* Y5Ir4Ge10 (P4/mbm), (100) surface: r2SCAN meta-GGA γ_surf 1.47 J/m²
* CaSr2Li4Si2N6 (Cm, monoclinic): HSE06 hybrid DFT calculated band-gap energy 3.78 eV
* BeLi2GeTe4 (I-4, tetragonal): r²SCAN+rVV10 formation energy -0.57 eV atom⁻¹
* Sc5Na2S6 (R-3m, rhombohedral): r²SCAN+rVV10 G-modulus 21 GPa, tensile modulus 56 GPa
* Sc5Tl3O12(1-31) surface (P1, triclinic): r2SCAN meta-GGA γ_surf 0.93 J/m²
* Zn2Mg2Te3Se (P-4m2, tetragonal): HSE06 hybrid DFT calculated E_g^dir 2.34 eV
* nickel diphosphide (NiP2) (Pbca, orthorhombic): r2SCAN meta-GGA density 4.92 g/cm^3, E_hull (compound itself excluded from the hull) -56 meV atom⁻¹, E_coh 4.24 eV atom⁻¹, D(E_F) 0.03 per eV per atom; vs lab value: NiP2 (C2/c): density = 4.62 g/cm³
* ZrMgLi2O4 (Imm2, orthorhombic): r2SCAN meta-GGA magnetic moment per atom 0.00 μ_B/atom
* Al7GaN8 (Cm, monoclinic): HSE06 hybrid DFT calculated band gap including spin-orbit coupling 5.23 eV
* perovskite VScO3: r²SCAN+U cell volume per atom 10.3 Å^3/atom
* AcAsS(001) surface (Pnma, orthorhombic): r2SCAN meta-GGA γ_surf 0.56 J/m²
* Mo2NbCuSe6 (P63/mcm, hexagonal): HSE06 hybrid DFT calculated E_g^dir 0.96 eV